DFT results

r2SCAN+rVV10 gives Ir-alloyed Al(111), with a top-layer Ir fraction of 0.25 (remark: the added element's arrangement is assumed) an εd − EF of surface-layer Ir of -2.19 eV.